[DFT-LDA] rhombohedral S3 Se2 Zn5(11-20) (R3m, no. 160), 3.8 Å thick layer: specific surface energy = 0.47 J/m²
[DFT-LDA] rhombohedral Ge1 Sb2 Se2 Te2(10-11) (R-3m, no. 166), 7.1 Å thick layer: specific surface energy = 0.40 J/m²